Simulation summary

* L12 FePd₃, P = 5 GPa: GGA-PBEsol D(E) averaged from about 0.2 eV below to about 0.2 eV above EF 0.895 states/eV per atom, electron spin polarization in an energy window around EF -51.89 %, largest atomic spin magnetic moment 3.297 μB; vs experiment: FePd3 (Cu3Au type, Pm-3m) at ambient pressure: ordered moment 2.73 μB (for Fe, 300 K, neutron diffraction and magnetization)
* Rb4ZnCdSiSn [Cm]: r²SCANh calculated minimum vertical band gap 1.035 eV